First-principles data

tetragonal NbCo4Al5 (P4/mmm), point defect Co_Al^× (site 1 of 3), supercell size: 40 atoms / mBEEF / DOS near EF (about ±0.4 eV): 0.410 states/eV per atom / spin polarization around the Fermi energy: 30.90 % / net magnetic moment of the simulation cell (spin only): 9.287 μ_B / largest local magnetic moment (spin contribution): 2.120 μ_B